formula	space group	system	functional	result
tetragonal CFeLaN	P4/nmm, tetragonal	(100) facet, 7.2 Å thick	r2SCAN+rVV10	work function φ 2.99 eV
orthorhombic Cu₂HgS₄Sn	Pmn2₁, orthorhombic	(110) facet, 10.1 Å thick	sX-LDA	valence band maximum below the vacuum level 5.96 eV
trigonal O₈Si₃Ti	P3, trigonal	B_Si defect (site 2 of 3), 1 out of 9	DFT-LDA	total spin moment m_s of the cell 1 μB; maximum local spin moment 0.188 μB
cubic Ni₃Se₄V	P4̄3m, cubic	-	AM05	density of states N(E) averaged over approximately E_F ± 0.4 eV 0.879 states/eV per atom